First-principles data

DFT-PBE gives AuCuSn2 (space group P-3m1) (-0.8% biaxial strain in the (0001) plane) a mean density of states in a window of roughly ±0.2 eV centred on E_F of 0.338 states/eV per atom, an average band velocity magnitude at E_F of 11.07 10⁵ m/s, a strain energy E_s of 1.307 meV per atom and a mean in-plane stress σ_∥ (positive = tensile) of -1.150 GPa. DFT-r2SCAN predicts that VRe2Sn (space group Ama2, orthorhombic) (remark: doubtful: it includes the strain energy of another functional's geometry) has a formation energy from the elements of 0.23 eV/atom. PET-OMat-S (machine-learned potential) gives Mo2Ni (space group Fm-3m, cubic) (remark: without LO-TO splitting) a top zone-centre optical mode of 194 cm⁻¹. PET-OMAD-S (machine-learned potential) gives GePbC (space group P3m1, trigonal) a formation energy from the elements of 0.88 eV/atom. DFT-PBE gives a sheet of In2SeS (+4.8% uniaxial strain along a shortest lattice vector) a lateral strain ε_lat (in-plane) of -1.382 %. GFN1-xTB (tight binding) predicts that GaB3N2As2 (space group P3m1, trigonal) (remark: without LO-TO splitting) has a top zone-centre optical mode of 822 cm⁻¹. DFT-PBE predicts that alpha′-Ag3In (space group Pm-3m) (+3% uniaxial strain along [001], other dimensions held) (remark: without LO-TO splitting) has a top zone-centre optical mode of 130 cm⁻¹. SevenNet-0 (machine-learned potential) gives TaSbS5 (space group Cmcm, orthorhombic) a formation energy from the elements of -0.18 eV/atom.